Simulation summary

crystal	symmetry	system	functional	result	observed
Ni3Sn2Sb2	C2/m, no. 12	-	DFT (PBE)	unit cell dimension a 12.30 Å; cell length b 4.078 Å; c lattice constant 5.394 Å; calculated density 8.362 g cm⁻³; avg. NN distance r_NN 2.615 Å; lattice parameter β (conventional cell) 105.3 °	-
TiSnS3Se	P3m1, no. 156	Sb dopant on a Se site (Sb_Se), 1 in 4	r²SCAN+D3(BJ)	unit cell dimension a 3.568 Å; c lattice constant 12.20 Å; average distance from the dopant site to its 3 nearest neighbors 2.877 Å; atomic volume change ΔΩ/Ω_0 1.680 %	-
Sn2CSi	P3m1, no. 156	N dopant on a C site (N_C), 11.1% N	DFT (PBE)	unit cell dimension a 3.924 Å; c lattice constant 6.582 Å; average distance from the dopant site to its 4 nearest neighbors 2.329 Å; atomic volume change ΔΩ/Ω_0 0.266 %	-
PdNiGe	P4/nmm	-	DFT (PBEsol)	unit cell dimension a 3.582 Å; c lattice constant 6.209 Å; calculated density 9.911 g cm⁻³; avg. NN distance r_NN 2.385 Å; separation of the closest pair of atoms 2.353 Å	a = 3.595, c = 6.272 Å (PbFCl type, X-ray diffraction), density = 9.74 g/cm³ (PbFCl type, X-ray density, X-ray diffraction)
Ga3Al3P5As	P1	Zn substituting for Al (next to 2 As and 2 P), 1 in 6	DFT (PBE)	unit cell dimension a 3.871 Å; cell length b 6.819 Å; c lattice constant 10.40 Å; average distance from the dopant site to its 4 nearest neighbors 2.409 Å; atomic volume change ΔΩ/Ω_0 -0.273 %	-
wurtzite MgO	P63mc, no. 186	-	DFT (PBE)	unit cell dimension a 3.312 Å; c lattice constant 5.113 Å	-
Sn3Se2S4	P-1	-	r²SCAN+D3(BJ)	unit cell dimension a 6.431 Å; cell length b 6.431 Å; c lattice constant 7.090 Å; calculated density 4.910 g cm⁻³; avg. NN distance r_NN 2.594 Å; mean interlayer distance 6.064 Å	-
Au5Sn	R32	In substituting for Sn, 1 in 4	DFT (PBE)	unit cell dimension a 5.153 Å; c lattice constant 14.86 Å; average distance from the dopant site to its 12 nearest neighbors 2.987 Å; atomic volume change ΔΩ/Ω_0 -0.305 %	-
Na4SeSO8	F222, no. 22	-	DFT (r2SCAN)	unit cell dimension a 5.984 Å; cell length b 9.915 Å; c lattice constant 12.42 Å	-
Ga2Al2N3P	P3m1, no. 156	S dopant on a P site (S_P), 1 in 4	DFT (PBEsol)	unit cell dimension a 3.282 Å; c lattice constant 11.01 Å; average distance from the dopant site to its 4 nearest neighbors 2.304 Å; atomic volume change ΔΩ/Ω_0 0.082 %	-
Ni4AgCuSn2	R-3m, no. 166	Co dopant on a Ni site (Co_Ni) (next to 1 Ag, 3 Cu, 6 Ni and 4 Sn), under +1.6% of biaxial strain in the (0001) plane ({111} on the underlying cubic axes), 25% Co	DFT (PBE)	unit cell dimension a 4.370 Å; c lattice constant 20.98 Å; average distance from the dopant site to its 14 nearest neighbors 2.813 Å; atomic volume change ΔΩ/Ω_0 -0.002 %	-
CdBiO2Br	P21/m, no. 11	-	DFT (PBEsol)	unit cell dimension a 6.364 Å; cell length b 4.183 Å; c lattice constant 7.581 Å; calculated density 7.229 g cm⁻³; avg. NN distance r_NN 2.278 Å; lattice parameter β (conventional cell) 99.51 °	-